DFT results

[PET-OMAD-S (machine-learned potential)] K₂TlScCl₆ (P4/mmm, no. 123): softest optical mode frequency at q = 0 (negative if unstable) = -144.9 cm^-1
[r2SCAN] AgTeS2 (Pmn21), at 4 GPa: unit-cell parameter a = 3.479 angstrom, unit-cell parameter b = 7.386 angstrom, unit-cell parameter c = 6.938 angstrom, calculated density = 5.581 g/cm^3, average nearest-neighbor distance = 2.359 angstrom, min. Te–1NN distance = 2.317 angstrom
[r2SCAN] Hf₂AuAl (I4/mmm, no. 139): DOS within ~0.2 eV of EF = 0.809 states/eV per atom, mean Fermi speed = 4.429 10⁵ m/s, Voigt–Reuss–Hill shear modulus = 43.43 GPa, polycrystalline Young's modulus (Hill) = 117.8 GPa, C11 = 173.3 GPa, C12 = 105.3 GPa
[PBEsol] CaFePtSi₂ (I4̄m2, no. 119): heat of formation = -0.78 eV per atom